Simulation summary

Crystal  Space group  Method  Absorption coefficient at 589 nm from direct transitions [per μm]
RhKRbCl₆  P312  r2SCAN+rVV10 shifted to the HSE06 gap  19